Computed values

We ran r²SCAN on S at the symmetric Σ17 [001] tilt grain boundary with (530) boundary plane in bcc Mo (interstitial site of lowest energy, 1 impurity atom per 0.87 nm²) (remark: this method missed its lab check) and found that its segregation energy from a substitutional site in bulk Mo (negative if bound) is -2.52 eV.